Simulation summary

S diffusion along the symmetric tilt grain boundary of hcp Ru with boundary plane (11-24) and tilt axis [1-100] / DFT-PBEsol (remark: the same calculation in r2SCAN missed its lab check) / Q ∥ [1-100] (incl. any defect formation) 2.18 eV / Q ∥ [22-4-3] (incl. any defect formation) 2.16 eV